Simulation summary

Compound  Symmetry  Method  Mean distance from the Na site to its 5 nearest neighbours [Å]
NaAsH2  Cm, no. 8  DFT (PBEsol)  2.699